Simulation summary

| Formula | Symmetry | Case | Method | Remark | Adsorption energy of H2O on a metal or metalloid ion [eV] | Adsorption energy of H2O on a metal or metalloid ion less that of NH3 [eV] |
|---|---|---|---|---|---|---|
| TiO2-II(111) slab | No. 60 | on: cation | r²SCAN | with the H2O split | -1.47 | -0.08 |